First-principles data

diffusion of the pair of substitutional S and a vacancy on Ni sites along the (111) twin boundary in MnP-type NiSi
functional: RPBE
remark: not checked against measurements
defect segregation energy with respect to bulk NiSi (negative = bound): -1.09 eV